Crystal; Space group; Case; Method; Result
β-MoSi2; P6_222, #180; -1.2% biaxial strain in the (10-10) plane; B1WC; calculated energy gap 0.69 eV
inverse Heusler GaFeMn2; F-43m, #216; -2% biaxial strain in the (001) plane; HSE06; calculated energy gap 0.00 eV
V2Mg3O8; Cmce, #64; +3.6% uniaxial strain along [001], other dimensions held; r2SCAN; "lowest q = 0 optical phonon frequency ν_opt (minus sign if imaginary) 140.8 cm⁻¹; direction-averaged optical dielectric constant 3.528; n_avg (long-wavelength limit, mean over directions) 1.878"
Hf2ZnN; R-3m; -2.4% biaxial strain in the (0001) plane; optB86b-vdW; "density of electronic states g(E) within roughly 0.2 eV on either side of the Fermi level 0.452 states/eV per atom; ⟨v_F⟩ 4.358 10⁵ m/s; E_strained − E_unstrained 16.13 meV/atom; average in-plane stress (tensile positive) -7.067 GPa"